non-crystalline InGaZnO₄, O atom (bonded to 1 Ga and 3 Zn; 2.85 Å from the defect) at an O vacancy (charge +2; the missing O was bonded to 3 In and 1 Ga; nearest metals In at 2.2 Å, Ga at 2.4 Å, In at 2.4 Å, In at 2.6 Å and Ga at 3.4 Å) | DFT (r2SCAN) (remark: not checked against measurements; a learned potential made the glass; without the cell's charged background, about 0.2 eV higher per unit of positive charge; with the core hole its sign may differ) | initial-state ΔBE(O 1s) vs. the O mean in the defect-free film 0.45 eV | O 1s binding energy shift without final-state effects, relative to the same atom in the absence of the defect -0.01 eV